Computed values

| Formula | System | Theory | Remark | Result |
|---|---|---|---|---|
| amorphous In-Zn oxide (In:Zn = 5:1) | O atom (bonded to 3 In and 1 Zn; 3.83 Å from the defect) at interstitial H (charge +1; as a hydroxyl; nearest metals In at 2.6 Å, In at 2.8 Å, In at 2.9 Å, In at 2.9 Å and In at 3.1 Å) | DFT (r2SCAN) | such values missed their lab check; a learned potential made the glass | ¹⁷O quadrupolar coupling constant C_Q -1.95 MHz; EFG tensor asymmetry 0.69 |
| non-crystalline In-Zn oxide of metal composition In:Zn = 1:5 | O atom (bonded to 4 Zn; 2.78 Å from the defect) at an O vacancy (charge 0; the missing O was bonded to 1 In and 3 Zn; nearest metals Zn at 1.6 Å, Zn at 2.1 Å, Zn at 2.3 Å, In at 2.6 Å and Zn at 3.3 Å) | LAK on r2SCAN geometries | such values missed their lab check; a learned potential made the glass | ¹⁷O quadrupolar coupling constant C_Q 2.02 MHz |
| amorphous In-Ga-Zn oxide (In:Ga:Zn = 1:3:6) | O atom (bonded to 1 Ga and 3 Zn; 3.29 Å from the defect) at interstitial H (charge +1; as a hydroxyl; nearest metals Ga at 2.2 Å, Zn at 2.3 Å, Zn at 2.3 Å, Zn at 2.7 Å and Zn at 2.8 Å) | HSE06 on r2SCAN geometries | such values missed their lab check; a learned potential made the glass; includes a lasting rearrangement of the glass | ¹⁷O quadrupolar coupling constant C_Q 5.82 MHz |
| amorphous In-Ga-Zn-O (In:Ga:Zn = 4:2:3) | O atom (bonded to 1 In, 1 Ga and 2 Zn; 3.51 Å from the defect) at an O vacancy (charge 0; the missing O was bonded to 2 In and 2 Zn; nearest metals Zn at 1.8 Å, In at 1.9 Å, Zn at 2.1 Å, In at 2.4 Å and Ga at 3.4 Å) | HSE06 on r2SCAN geometries | such values missed their lab check; a learned potential made the glass; the sign means little, as η is near 1 | ¹⁷O quadrupolar coupling constant C_Q -1.05 MHz |
| amorphous Ga-Zn oxide (Ga:Zn = 5:1) | O atom (bonded to 2 Ga at 1.80 to 1.97 Å), defect-free, quenched sample 6 | DFT (r2SCAN) | such values missed their lab check; a learned potential made the glass | ¹⁷O quadrupolar coupling constant C_Q 6.36 MHz; EFG tensor asymmetry 0.75 |
| non-crystalline In-Zn oxide of metal composition In:Zn = 1:2 | O atom (bonded to 1 In and 3 Zn; 3.68 Å from the defect) at interstitial H (charge +1; as a hydroxyl; nearest metals Zn at 2.2 Å, In at 2.5 Å, In at 2.7 Å, Zn at 2.8 Å and Zn at 2.9 Å) | DFT (r2SCAN) | such values missed their lab check; a learned potential made the glass | ¹⁷O quadrupolar coupling constant C_Q -2.98 MHz; EFG tensor asymmetry 0.17 |
| amorphous In-Ga-Zn-O (In:Ga:Zn = 1:1:2) | O atom (bonded to 2 Ga and 1 Zn; 2.03 Å from the defect) at an O vacancy with one H 3.1 Å away (charge -1; as H on metal; the missing O was bonded to 2 Ga and 1 Zn; the metals nearest to the vacant site are In at 1.8 Å, Zn at 2.1 Å, Ga at 2.7 Å, In at 3.0 Å and Ga at 3.1 Å) | LAK on r2SCAN geometries | such values missed their lab check; a learned potential made the glass; it may ionize in a larger cell; metals trap two of the electrons, and in HSE06 such forms are almost never as stable as charge +1 | ¹⁷O quadrupolar coupling constant C_Q 3.85 MHz |
| non-crystalline In-Zn oxide of metal composition In:Zn = 2:1 | O atom (bonded to 2 In and 1 Zn; to 3 In and 1 Zn without the defect; 1.68 Å from the defect) at interstitial H (charge -1; as a hydroxyl; nearest metals In at 2.4 Å, In at 2.7 Å, In at 2.7 Å, In at 2.8 Å and Zn at 2.8 Å) | LAK on r2SCAN geometries | such values missed their lab check; a learned potential made the glass; the structure isn't a minimum in HSE06; it may ionize in a larger cell; metals trap two of the electrons, and in HSE06 such forms are almost never as stable as charge +1 | ¹⁷O quadrupolar coupling constant C_Q -2.45 MHz |
| Ga₂O₃ with an amorphous structure | O atom (bonded to 3 Ga; 3.03 Å from the defect) at interstitial H (charge -1; as a hydroxyl; nearest metals Ga at 2.4 Å, Ga at 2.4 Å, Ga at 2.9 Å, Ga at 3.3 Å and Ga at 3.4 Å) | LAK on r2SCAN geometries | such values missed their lab check; a learned potential made the glass; metals trap two of the electrons; includes a lasting rearrangement of the glass | ¹⁷O quadrupolar coupling constant C_Q 5.72 MHz |
| amorphous In-Ga-Zn-O (In:Ga:Zn = 1:4:1) | O atom (bonded to 1 In, 2 Ga and 1 Zn; 2.59 Å from the defect) at an O vacancy (charge 0; the missing O was bonded to 1 In, 2 Ga and 1 Zn; nearest metals Ga at 1.5 Å, Zn at 1.7 Å, Ga at 2.3 Å, In at 2.3 Å and Ga at 3.5 Å) | HSE06 on r2SCAN geometries | such values missed their lab check; a learned potential made the glass | ¹⁷O quadrupolar coupling constant C_Q 0.80 MHz |
| amorphous In-Ga-Zn-O (In:Ga:Zn = 3:2:1) | O atom (bonded to 2 In and 2 Ga at 1.84 to 2.39 Å), undefected host, quenched structure no. 5 | HSE06 on r2SCAN geometries | such values missed their lab check; a learned potential made the glass | ¹⁷O quadrupolar coupling constant C_Q 3.71 MHz |
| non-crystalline Ga-Zn oxide of metal composition Ga:Zn = 2:1 | O atom (bonded to 1 Ga and 2 Zn; 3.83 Å from the defect) at interstitial H (charge -1; as a hydroxyl; nearest metals Ga at 2.4 Å, Zn at 2.7 Å, Ga at 2.7 Å, Ga at 3.0 Å and Zn at 3.1 Å) | DFT (r2SCAN) | such values missed their lab check; a learned potential made the glass; metals trap two of the electrons; the sign means little, as η is near 1 | ¹⁷O quadrupolar coupling constant C_Q -4.73 MHz; EFG tensor asymmetry 0.91 |
| non-crystalline In-Ga oxide of metal composition In:Ga = 1:5 | O atom (bonded to 1 In and 2 Ga; 3.95 Å from the defect) at interstitial H (charge -1; as a hydroxyl; nearest metals Ga at 2.5 Å, Ga at 2.6 Å, Ga at 2.8 Å, Ga at 3.0 Å and Ga at 3.2 Å) | LAK on r2SCAN geometries | such values missed their lab check; a learned potential made the glass; metals trap two of the electrons, and in HSE06 such forms are almost never as stable as charge +1; includes a lasting rearrangement of the glass | ¹⁷O quadrupolar coupling constant C_Q 5.57 MHz |
| low-density a-InGaZnO₄ (ρ = 5.53 g/cm³) | O atom (bonded to 1 In, 1 Ga and 1 Zn; 3.21 Å from the defect) at interstitial H (charge +1; as a hydroxyl; nearest metals Ga at 2.3 Å, Zn at 2.3 Å, Zn at 2.7 Å, Ga at 2.8 Å and In at 3.0 Å) | LAK on r2SCAN geometries | such values missed their lab check; a learned potential made the glass | ¹⁷O quadrupolar coupling constant C_Q -3.74 MHz |
| In₂O₃ with an amorphous structure | O atom (of a hydroxyl; neighbours In at 2.14 Å (which has 5 O), In at 2.27 Å (6 O), In at 2.42 Å (6 O); H at 1.015 Å; 1.02 Å from the defect) at interstitial H (charge +1; as a hydroxyl; nearest metals In at 2.5 Å, In at 2.6 Å, In at 2.7 Å, In at 2.8 Å and In at 2.9 Å) | HSE06 on r2SCAN geometries | such values missed their lab check; a learned potential made the glass | ¹⁷O quadrupolar coupling constant C_Q -3.52 MHz; EFG tensor asymmetry 0.35 |
| non-crystalline In-Ga oxide of metal composition In:Ga = 1:2 | O atom (bonded to 2 In and 1 Ga; 2.92 Å from the defect) at an O vacancy (charge +2; the missing O was bonded to 2 In and 1 Ga; nearest metals In at 2.2 Å, In at 2.3 Å, Ga at 2.8 Å, Ga at 3.3 Å and Ga at 3.5 Å) | LAK on r2SCAN geometries | such values missed their lab check; a learned potential made the glass; includes a lasting rearrangement of the glass | ¹⁷O quadrupolar coupling constant C_Q 5.79 MHz |
| amorphous In-Ga-Zn oxide (In:Ga:Zn = 2:3:1) | O atom (bonded to 2 In and 2 Ga; 2.61 Å from the defect) at interstitial H (charge -1; as H on metal; nearest metals Ga at 1.7 Å, In at 1.9 Å, Ga at 2.8 Å, Ga at 3.0 Å and Ga at 3.0 Å) | DFT (r2SCAN) | such values missed their lab check; a learned potential made the glass; usually not the lowest form at this charge | ¹⁷O quadrupolar coupling constant C_Q 2.04 MHz; EFG tensor asymmetry 0.73 |
| non-crystalline In-Ga oxide of metal composition In:Ga = 2:1 | O atom (bonded to 2 In and 1 Ga; 2.52 Å from the defect) at interstitial H (charge +1; as a hydroxyl; nearest metals Ga at 2.6 Å, In at 2.7 Å, In at 2.8 Å, In at 2.8 Å and Ga at 3.1 Å) | DFT (r2SCAN) | such values missed their lab check; a learned potential made the glass | ¹⁷O quadrupolar coupling constant C_Q 5.13 MHz; EFG tensor asymmetry 0.33 |
| amorphous In-Ga-Zn-O (In:Ga:Zn = 2:1:3) | O atom (bonded to 1 In and 3 Zn; to 4 Zn without the defect; 2.13 Å from the defect) at interstitial H (charge -1; as H on metal; nearest metals Zn at 1.5 Å, Zn at 1.8 Å, Zn at 1.9 Å, Zn at 2.9 Å and Zn at 3.4 Å) | DFT (r2SCAN) | such values missed their lab check; a learned potential made the glass; usually not the lowest form at this charge; includes a lasting rearrangement of the glass | ¹⁷O quadrupolar coupling constant C_Q 2.32 MHz; EFG tensor asymmetry 0.87 |
| amorphous In-Ga-Zn oxide (In:Ga:Zn = 4:1:1) | O atom (bonded to 2 In and 1 Ga; 3.15 Å from the defect) at an O vacancy (charge 0; the missing O was bonded to 2 In, 1 Ga and 1 Zn; nearest metals Zn at 1.7 Å, Ga at 2.0 Å, In at 2.4 Å, In at 2.6 Å and Ga at 3.2 Å) | HSE06 on r2SCAN geometries | such values missed their lab check; a learned potential made the glass | ¹⁷O quadrupolar coupling constant C_Q 5.72 MHz |
| amorphous Ga-Zn oxide (Ga:Zn = 1:2) | O atom (bonded to 1 Ga and 3 Zn; 3.36 Å from the defect) at an O vacancy holding one H (charge -1; as H on metal; the missing O was bonded to 1 Ga and 3 Zn; nearest metals Zn at 1.7 Å, Ga at 1.9 Å, Zn at 1.9 Å, Zn at 2.0 Å and Zn at 3.5 Å) | DFT (r2SCAN) | such values missed their lab check; a learned potential made the glass; it may ionize in a larger cell; metals trap two of the electrons, and in HSE06 such forms are almost never as stable as charge +1 | ¹⁷O quadrupolar coupling constant C_Q -2.32 MHz; EFG tensor asymmetry 0.88 |
| non-crystalline In-Zn oxide of metal composition In:Zn = 1:1 | O atom (bonded to 3 In and 1 Zn; 3.49 Å from the defect) at an O vacancy with one H 4.6 Å away (charge -1; as H on metal; the missing O was bonded to 3 In and 1 Zn; the metals nearest to the vacant site are In at 1.7 Å, In at 2.3 Å, In at 2.5 Å, In at 2.5 Å and Zn at 3.5 Å) | DFT (r2SCAN) | such values missed their lab check; a learned potential made the glass; it may ionize in a larger cell; metals trap two of the electrons, and in HSE06 such forms are almost never as stable as charge +1 | ¹⁷O quadrupolar coupling constant C_Q -2.54 MHz; EFG tensor asymmetry 0.86 |
| amorphous In-Ga-Zn oxide (In:Ga:Zn = 3:1:1) | O atom (bonded to 2 In, 1 Ga and 1 Zn; 3.55 Å from the defect) at an O vacancy (charge 0; the missing O was bonded to 3 In and 1 Zn; nearest metals In at 2.0 Å, In at 2.1 Å, Zn at 2.5 Å, In at 2.7 Å and Zn at 2.9 Å) | DFT (r2SCAN) | such values missed their lab check; a learned potential made the glass; it may ionize in a larger cell; the sign means little, as η is near 1 | ¹⁷O quadrupolar coupling constant C_Q -2.09 MHz; EFG tensor asymmetry 0.92 |
| non-crystalline In-Zn oxide of metal composition In:Zn = 1:3 | O atom (bonded to 1 In and 3 Zn; to 1 In and 2 Zn without the defect; 2.77 Å from the defect) at an O vacancy holding one H (charge -1; as H on metal; the missing O was bonded to 1 In and 3 Zn; nearest metals Zn at 1.9 Å, Zn at 2.1 Å, Zn at 2.1 Å, In at 2.2 Å and Zn at 3.1 Å) | DFT (r2SCAN) | such values missed their lab check; a learned potential made the glass; it may ionize in a larger cell; metals trap two of the electrons, and in HSE06 such forms are almost never as stable as charge +1 | ¹⁷O quadrupolar coupling constant C_Q 2.59 MHz; EFG tensor asymmetry 0.66 |